First-principles data

crystal, system, method, remark, result
pristine TiN(100), "reaction MoCl5 → MoCl4* + Cl* at a full inhibitor layer of butanethiol (bound by BuSH → C4H9S* + ½ H2; 5.6 per nm²), 1.78 nm² periodic slab model", optB88-vdW//r2SCAN+rVV10, "not checked against measurements; other bonds change too; the inhibitors move aside, over an unknown barrier; the reference layer relaxed to a lower form; the top may be a constrained point on the way into the layer", "apparent barrier (transition state vs. separated reactants) 1.81 eV; change in transition-state energy on inhibition, inhibited minus uninhibited, most favourable site on each surface 6.88 eV"
amorphous HfO2, "reaction Hf-O + CH3OH → Hf-OCH3 + H-O of one molecule with one Hf-O bond, at one 2.2 Å bond picked as typical, with the attacked Hf bonded to 8 O, and the leaving O to 3 Hf at angles of 103° and 144° to the bond", r2SCAN+rVV10, "barely checked against measurements; a learned potential made the glass; other bonds change too; probably about 0.2 eV too low, to judge by coupled cluster on molecules; the search is unsure in glasses with a metal; the attacked bond doesn't fully break", ETS (vs. free gas + empty glass) 4.28 eV
OH-terminated amorphous TiO2 (4.1 OH nm⁻²), "reaction O-H* + Ti(NMe2)4 → O-Ti(NMe2)3* + HNMe2 (Ti(NMe2)4 = tetrakis(dimethylamido)titanium) at a full inhibitor layer of butanethiol (bound by BuSH + OH* → C4H9S* + H2O; 2.7 per nm²), less one molecule per cell,, 1.46 nm² periodic slab model", HSE06-D3(BJ)//r2SCAN+rVV10, not checked against measurements; one patch of a glass that a learned potential made, "apparent barrier (transition state vs. separated reactants) -1.10 eV; surface reaction barrier starting from the adsorbed state 0.50 eV; ΔEr for forming the adsorbed products from the non-interacting reactants -2.07 eV; overall reaction energy, separated reactants to separated products -1.63 eV"
a-Si3N4 with 4.3 NH2/nm² and 4.3 NH/nm², "reaction N-H* + Mo(PhEt)2 → N-Mo(PhEt)(PhEt·H)* (Mo(PhEt)2 = bis(ethylbenzene)molybdenum), 1.16 nm² periodic slab model", r2SCAN+rVV10, this method missed its lab check on barriers; a lower path may exist; a structure isn't fully relaxed; its edge-sharing tetrahedra may be unusually reactive; one patch of a glass that a learned potential made; the slab has a lower form, apparent barrier (transition state vs. separated reactants) 0.87 eV
Si32C16O48H32 model of organosilicate glass (SiCOH) in which one bridge in four is CH2, "reaction Si-C + HCl → Si-Cl + H-C of one molecule with one Si-C bond, lowest value found among bonds of this type", PBE0-D3(BJ) on r2SCAN+rVV10 geometries, "barely checked against measurements; the glass is a bond-switching model; probably about 0.2 eV too low, to judge by coupled cluster on molecules", ETS (vs. free gas + empty glass) 1.15 eV
bare Ru(0001), "reaction [C2H3O2]* + Hf(NEtMe)4 → NEtMe* + [C2H3O2]Hf(NEtMe)3* (Hf(NEtMe)4 = tetrakis(ethylmethylamido)hafnium) at a full inhibitor layer of acetic acid (bound by AcOH → C2H3O2* + ½ H2; 7.6 per nm²), 1.57 nm² cell", optB88-vdW//r2SCAN+rVV10, "not checked against measurements; a surface atom is drawn up, over an unknown barrier; from a constrained structure, not a true saddle", apparent barrier (transition state vs. separated reactants) 5.50 eV; surface reaction barrier starting from the adsorbed state 6.42 eV
amorphous Al2O3 with 7.2 OH per nm², "reaction Mo(CO)6 → Mo(CO)5* + CO at a full inhibitor layer of 1,2,4-triazole (bound by triazole + OH* → C2H2N3* + H2O; 2.7 per nm²), less one molecule per cell,, 1.11 nm² cell", HSE06-D3(BJ)//r2SCAN+rVV10, not checked against measurements; one patch of a glass that a learned potential made; the slab has a lower form, "apparent barrier (transition state vs. separated reactants) 0.65 eV; surface reaction barrier starting from the adsorbed state 1.31 eV; ΔEr for forming the adsorbed products from the non-interacting reactants 0.02 eV; overall reaction energy, separated reactants to separated products 0.33 eV"
Hf2Si2O5N2 glass, "reaction Hf-O + H2O → Hf-OH + H-O of one molecule with one Hf-O bond, one typical scissile bond (2.11 Å), attack at Hf bearing 4 O and 2 N, leaving-group O attached to 1 Si and 2 Hf at 97° and 100° to the scissile bond", PBE0-D3(BJ) on r2SCAN+rVV10 geometries, "barely checked against measurements; a learned potential made the glass; other bonds change too; probably about 0.2 eV too low, to judge by coupled cluster on molecules; the search is unsure in glasses with a metal; the attacked bond doesn't fully break; a higher saddle may lie on the way", ETS (vs. free gas + empty glass) 1.21 eV
clean copper (111) surface, "reaction [C11H19O2]* + HfCp(NMe2)3 → NMe2* + [C11H19O2]Hf(C5H5)(NMe2)2* (HfCp(NMe2)3 = (cyclopentadienyl)tris(dimethylamido)hafnium) at a full inhibitor layer of 2,2,6,6-tetramethyl-3,5-heptanedione (enol) (bound by Hthd → C11H19O2* + ½ H2; 1.3 per nm²), 1.48 nm² periodic slab model", r2SCAN+rVV10, "not checked against measurements; from a constrained structure, not a true saddle; the top may be a constrained point on the way into the layer", apparent barrier (transition state vs. separated reactants) 0.72 eV; surface reaction barrier starting from the adsorbed state 1.69 eV
OH-terminated amorphous SiO2 (4.1 OH nm⁻²), "reaction O-H* + Ru(acac)2(CO)2 → O-Ru(acac)(CO)2* + Hacac (Ru(acac)2(CO)2 = bis(acetylacetonato)dicarbonylruthenium) at a full inhibitor layer of (dimethylamino)trimethylsilane (bound by SiMe3(NMe2) + H* → SiC3H9* + C2H7N; 2.8 per nm²), 1.45 nm² periodic slab model", r2SCAN+rVV10, "not checked against measurements; from a constrained structure, not a true saddle; one patch of a glass that a learned potential made; the slab has a lower form", "apparent barrier (transition state vs. separated reactants) 3.11 eV; surface reaction barrier starting from the adsorbed state 3.91 eV; change in transition-state energy on inhibition, inhibited minus uninhibited, most favourable site on each surface 3.32 eV"
clean cobalt (0001) surface, "reaction Ru(EtCp)2 → C14H17Ru* + H* (by C-H scission; Ru(EtCp)2 = bis(ethylcyclopentadienyl)ruthenium) at a full inhibitor layer of acetylacetone (enol) (bound by Hacac → C5H7O2* + ½ H2; 2.7 per nm²), 1.47 nm² periodic slab model", rev-vdW-DF2//r2SCAN+rVV10, "not checked against measurements; the inhibitors move aside, over an unknown barrier", "apparent barrier (transition state vs. separated reactants) 1.98 eV; surface reaction barrier starting from the adsorbed state 2.64 eV; change in transition-state energy on inhibition, inhibited minus uninhibited, most favourable site on each surface 2.36 eV; ΔEr for forming the adsorbed products from the non-interacting reactants 0.79 eV"
amorphous SiBCN with 8 at.% H (Si28B24N54C8H10 model), "reaction Si-N + HF → Si-F + H-N of one molecule with one Si-N bond, one bond chosen as representative, 1.78 Å long, coordination 4 N at the attacked Si and 3 Si at the leaving N, angles to the bond at that N 111° and 122°", r2SCAN+rVV10, "barely checked against measurements; the glass is a bond-switching model; this glass's gap and easiest reactions may be those of defects; probably about 0.2 eV too low, to judge by coupled cluster on molecules", ETS (vs. free gas + empty glass) 0.85 eV; ETS − E(lowest state of the molecule beside the bond) 1.37 eV
clean Ge(001)-2×1, "reaction AsH3(g) → AsH2* + H* (dissociative adsorption; AsH2 goes to the Ge atom and H to the Sn atom) at neighbouring atoms of two dimers in one row (bare Ge and bare Sn), 2.56 nm² cell", RPBE//r2SCAN+rVV10, r2SCAN+rVV10 missed its lab check on barriers, apparent activation energy (TS relative to the separated reactants) 0.45 eV; reverse activation energy 0.83 eV
Si4O5N2 glass, "reaction Si-N + NH3 → Si-NH2 + H-N of one molecule with one Si-N bond, averaged over 3 representative bonds", rev-vdW-DF2 on r2SCAN+rVV10 geometries, "barely checked against measurements; a learned potential made the glass; probably about 0.2 eV too low, to judge by coupled cluster on molecules; at some sites the attacked bond doesn't fully break; at some sites a higher saddle may lie on the way", ETS (vs. free gas + empty glass) 2.21 eV
clean molybdenum (110) surface, "reaction ZnEt2 → ZnEt* + Et* (ZnEt2 = diethylzinc) at a full inhibitor layer of (dimethylamino)trimethylsilane (bound by SiMe3(NMe2) → SiC5H14N* + ½ H2; 2.0 per nm²), less one molecule per cell,, 1.54 nm² periodic slab model", rev-vdW-DF2//r2SCAN+rVV10, "not checked against measurements; from a constrained structure, not a true saddle", "apparent barrier (transition state vs. separated reactants) -1.83 eV; change in transition-state energy on inhibition, inhibited minus uninhibited, most favourable site on each surface -0.17 eV"
fluorinated β-Ga2O3(010) with 11.6 F/nm², "ligand transfer F* + Al(CH3)3 → CH3* + AlF(CH3)2, which hands CH3 to a top Ga atom (originally bonded to 3 F and 2 O), in-plane supercell area: 1.37 nm2", HSE06-D3(BJ)//r2SCAN+rVV10, "r2SCAN+rVV10 missed its lab check on barriers; the saddle may be that of another motion; the surface is metastable, as it has a lower form", "energy of the transition state relative to the isolated reactants -2.17 eV; backward barrier from the adsorbed product state 0.72 eV; Ea,overall (largest rise from any state to a later one, incl. desorption) 1.54 eV"
hydrogenated amorphous silicon carbonitride (SiCN:H) with 39% H (modelled as Si36N22C28H54), "reaction Si-CH3 + HF → Si-F + CH4 of one molecule with one Si-CH3 bond, mean over 3 typical bonds", rev-vdW-DF2 on r2SCAN+rVV10 geometries, "barely checked against measurements; the glass is a bond-switching model; probably about 0.2 eV too low, to judge by coupled cluster on molecules", ETS (vs. free gas + empty glass) 1.43 eV; ETS − E(lowest state of the molecule beside the bond) 1.64 eV
hydrogenated amorphous silicon nitride (SiN:H) with 20% H (modelled as Si44N62H26), "reaction Si-H + H2O → Si-OH + H2 of one molecule with one Si-H bond, at one 1.48 Å bond picked as typical, with the attacked Si bonded to H at 1.48, N at 1.74, N at 1.75 and N at 1.78 Å, and the leaving H to 1 Si", r2SCAN on r2SCAN+rVV10 geometries, "barely checked against measurements; the glass is a bond-switching model; probably about 0.2 eV too low, to judge by coupled cluster on molecules", ETS (vs. free gas + empty glass) 1.66 eV; ETS − E(lowest state of the molecule beside the bond) 2.16 eV
clean tungsten (110) surface, "reaction C6H6N* + H2O → aniline + OH* at a full inhibitor layer of aniline (bound by aniline → C6H6N* + ½ H2; 2.0 per nm²), 1.48 nm² periodic slab model", r2SCAN+rVV10, this method missed its lab check on layers' densities and losses; a higher saddle may lie on the way; the saddle covers only part of the step; the top comes before the co-reactant splits, apparent barrier (transition state vs. separated reactants) -0.10 eV
amorphous SrTiO3, "reaction Sr-O + H2O → Sr-OH + H-O of one molecule with one Sr-O bond, lowest found in a search over such bonds", rev-vdW-DF2 on r2SCAN+rVV10 geometries, "barely checked against measurements; a learned potential made the glass; probably about 0.2 eV too low, to judge by coupled cluster on molecules; the search is unsure in glasses with a metal; the attacked bond doesn't fully break", ETS (vs. free gas + empty glass) -0.90 eV
amorphous phosphosilicate with a 1:8 phosphorus-to-silicon atom ratio (represented by Si32P4O74), "reaction P=O + H2O → P(OH)-OH of one molecule with one P=O bond, at one typical double bond, 1.45 Å long, between O bonded to 1 P in all and the attacked P, whose O ligands lie at 1.45, 1.57, 1.57 and 1.58 Å", r2SCAN on r2SCAN+rVV10 geometries, "barely checked against measurements; the glass is a bond-switching model; probably about 0.2 eV too low, to judge by coupled cluster on molecules", ETS (vs. free gas + empty glass) 1.29 eV; ETS − E(lowest state of the molecule beside the bond) 1.59 eV
"amorphous WO3 with an OH density of 4.1 nm⁻², as a model of native W oxide", "reaction O-H* + MoCl5 → O-MoCl4* + HCl at a full inhibitor layer of bis(dimethylamino)dimethylsilane (bound by SiMe2(NMe2)2 + 2 H* → SiC4H13N* + C2H7N; 2.0 per nm²), less one molecule per cell,, 1.46 nm² periodic slab model", rev-vdW-DF2//r2SCAN+rVV10, "not checked against measurements; a structure isn't fully relaxed; from a constrained structure, not a true saddle; one patch of a glass that a learned potential made", "apparent barrier (transition state vs. separated reactants) -1.21 eV; surface reaction barrier starting from the adsorbed state 0.38 eV; change in transition-state energy on inhibition, inhibited minus uninhibited, most favourable site on each surface -1.11 eV"
silicon-rich amorphous SiN:H containing 13 at.% hydrogen (modeled as Si52N56H16), "reaction Si-N + NH3 → Si-NH2 + H-N of one molecule with one Si-N bond, lowest value found among bonds of this type", r2SCAN+rVV10, "barely checked against measurements; the glass is a bond-switching model; probably about 0.2 eV too low, to judge by coupled cluster on molecules", ETS (vs. free gas + empty glass) 0.00 eV
Cu2O(100) with 5.6 bridging OH per 100 Å² (model for the native oxide on copper), "reaction O-H* + MoCl5 → O-MoCl4* + HCl at a full inhibitor layer of butanethiol (bound by BuSH + OH* → C4H9S* + H2O; 5.6 per nm²), less one molecule per cell,, 1.43 nm² periodic slab model", HSE06-D3(BJ)//r2SCAN+rVV10, not checked against measurements; its electronic state is in doubt, "apparent barrier (transition state vs. separated reactants) -0.38 eV; surface reaction barrier starting from the adsorbed state 1.24 eV; change in transition-state energy on inhibition, inhibited minus uninhibited, most favourable site on each surface 1.63 eV; ΔEr for forming the adsorbed products from the non-interacting reactants -0.69 eV"
hydroxylated monoclinic ZrO2(-111) with 4.5 bridging OH nm⁻², "reaction O-H* + Ru(EtCp)2 → O-Ru(EtCp)* + EtCpH (Ru(EtCp)2 = bis(ethylcyclopentadienyl)ruthenium) at a full inhibitor layer of trimethoxy(propyl)silane (bound by Si(nPr)(OMe)3 + H* → SiC5H13O2* + CH4O; 2.3 per nm²), 1.33 nm² periodic slab model", HSE06-D3(BJ)//r2SCAN+rVV10, "not checked against measurements; from a constrained structure, not a true saddle", "apparent barrier (transition state vs. separated reactants) 4.05 eV; surface reaction barrier starting from the adsorbed state 4.83 eV; change in transition-state energy on inhibition, inhibited minus uninhibited, most favourable site on each surface 3.27 eV"
hydrogenated amorphous silicon (a-Si:H) containing 10% hydrogen (H12Si108 supercell), "reaction Si-Si + H2 → Si-H + H-Si of one molecule with one Si-Si bond, cleaving one typical 2.36 Å bond, attacked Si 4-fold and leaving Si 4-fold coordinated by Si, angles to the bond at the leaving atom 88°, 102° and 111°", r2SCAN on r2SCAN+rVV10 geometries, "barely checked against measurements; a learned potential made the glass; other bonds change too; some cells of the glass have a lower form; probably about 0.2 eV too low, to judge by coupled cluster on molecules", ETS (vs. free gas + empty glass) 2.10 eV
a-SiC:H with 42 at.% H (modeled as Si40C44H60), "reaction Si-C + HF → Si-F + H-C of one molecule with one Si-C bond, one site picked for a low TS, d(Si–C) = 1.9 Å, CN(attacked Si) = 4 C, CN(leaving C) = 4 Si, ∠Si–C–Si = 86°, 121°, 122° to the bond", r2SCAN+rVV10, "barely checked against measurements; the glass is a bond-switching model; probably about 0.2 eV too low, to judge by coupled cluster on molecules", ETS (vs. free gas + empty glass) 0.51 eV; ETS − E(lowest state of the molecule beside the bond) 0.94 eV
a-SiO2 with OH:Si = 1:6 (Si36O75H6 cell), "reaction Si-OH + HCl → Si-Cl + H2O of one molecule with one Si-OH bond, at a 1.62 Å scissile bond chosen as representative, where the attacked silicon has 4 O ligands and the leaving oxygen binds 1 H and 1 Si at 122° to the bond", r2SCAN on r2SCAN+rVV10 geometries, "barely checked against measurements; the glass is a bond-switching model; probably about 0.2 eV too low, to judge by coupled cluster on molecules; leaves out any barrier to the bond's final parting", ETS (vs. free gas + empty glass) 1.26 eV; ETS − E(lowest state of the molecule beside the bond) 1.38 eV